Q: What does r2SCAN meta-GGA give for Ta substituting for Y in orthorhombic LaYO3 (space group Pnma) (1 in 8)?
A: The unit-cell parameter a is 6.072 Å, the unit cell dimension b is 8.450 Å, the unit cell dimension c is 5.855 Å, the mean distance between the dopant and its 6 nearest neighbours is 2.144 Å and the volumetric strain based on volume per atom is -1.694 %.

Q: What does DFT (PBEsol) give for Ca4Pd2N (space group I4/mmm)?
A: The lowest optical phonon frequency at Γ (imaginary shown as negative) is 61.49 1/cm.

Q: What does r2SCAN meta-GGA give for Sc4AgCu2Zn (space group R-3m)?
A: The average DOS within approximately ±0.4 eV of the Fermi level is 0.752 states/eV per atom.

Q: What does Hartree-Fock give for Y3GaSe4S2 (space group P1)?
A: The theoretical band gap is 8.58 eV.

Task: estimate the rMS-RPBEl result for FeCu4Se4 (space group I-42m).
Answer: magnetization M 0.44 μB per atom

Task: estimate the HSE06 hybrid DFT result for Zn2Cd4S5Se (space group P1).
Answer: average volume per atom 24.0 Å3/atom

Q: What does r2SCAN+D3(BJ)-ATM give for neutral Li in an interstitial position (Li_{i}) in SrMoF6 (space group P312) (24-atom supercell, elemental reference states)?
A: The E_f is -3.10 eV.

Q: What does DFT (PBEsol) give for MgSc2Pd4Sn (space group R-3m) (remark: without LO-TO splitting)?
A: The highest optical phonon frequency at Γ is 272 1/cm.

Task: estimate the DFT (PBEsol) result for a neutral Ba monovacancy (V_{Ba}) in BaIrNiAs2 (space group I-4m2) (25-atom supercell, elemental reference states).
Answer: E_f 2.57 eV

Q: What does HSE06 hybrid DFT give for CdAl4As2P2S (space group Pm) (remark: doubtful: it includes the strain energy of another functional's geometry)?
A: The ΔH_mix relative to CdAl4P4S (R3m) and CdAl4As4S (R3m) is 4.726 meV per atom.

Q: What does optB88-vdW give for the (100) surface of Li2SnO3 (lithium metastannate) (space group Cmc2_1) (t_film = 10.1 Å)?
A: The ionization potential (IP) is 6.44 eV.

Q: What does HSE06 hybrid DFT give for Ta incorporated on the Zr sublattice (Ta_{Zr}) (12-fold site) in Zr5Te4 (space group I4/m) (10% Ta-doped)?
A: The average DOS within approximately ±0.4 eV of the Fermi level is 0.429 states/eV per atom.